{"compound": "YNiGa2", "space_group": "Cmcm", "method": "PBE", "mass per unit volume [g/cm3]": 6.82, "formation energy ΔEcp relative to the most competing phases [meV atom⁻¹]": -40, "cohesive energy [eV per atom]": 4.21, "density of states at the Fermi energy [per eV per atom]": 0.41}
{"compound": "Sc2Mo3Zn", "space_group": "P63/mmc", "method": "PBE", "mass per unit volume [g/cm3]": 6.86, "formation energy ΔEcp relative to the most competing phases [meV atom⁻¹]": 66, "cohesive energy [eV per atom]": 4.77, "density of states at the Fermi energy [per eV per atom]": 1.21}
{"compound": "SrCeN2", "space_group": "P4/nmm", "method": "r²SCAN", "mass per unit volume [g/cm3]": 6.11, "formation energy ΔEcp relative to the most competing phases [meV atom⁻¹]": 70, "cohesive energy [eV per atom]": 5.17}
{"compound": "Sr2NiO2Cl2", "space_group": "I4/mmm", "method": "r2SCAN+U", "mass per unit volume [g/cm3]": 4.49, "formation energy ΔEcp relative to the most competing phases [meV atom⁻¹]": 6}
{"compound": "LuH2(BH4)", "space_group": "Pban", "method": "r2SCAN+D4", "mass per unit volume [g/cm3]": 4.98, "formation energy ΔEcp relative to the most competing phases [meV atom⁻¹]": 42}
{"compound": "CsCrICl2", "space_group": "Cmcm", "method": "r2SCAN+rVV10", "mass per unit volume [g/cm3]": 3.92, "formation energy ΔEcp relative to the most competing phases [meV atom⁻¹]": 5, "cohesive energy [eV per atom]": 3.34}
{"compound": "C15 ZrMo2", "space_group": "Fd-3m", "method": "r²SCAN", "mass per unit volume [g/cm3]": 8.58, "cohesive energy [eV per atom]": 5.78, "density of states at the Fermi energy [per eV per atom]": 0.50, "experiment": "density = 8605 kg/m³ (C15 Laves, polycrystal, theoretical density from lattice constant, XRD)"}
{"compound": "SrBe2Si2", "space_group": "I4/mmm", "method": "PBE", "mass per unit volume [g/cm3]": 3.31, "formation energy ΔEcp relative to the most competing phases [meV atom⁻¹]": 34, "cohesive energy [eV per atom]": 3.82, "density of states at the Fermi energy [per eV per atom]": 0.20}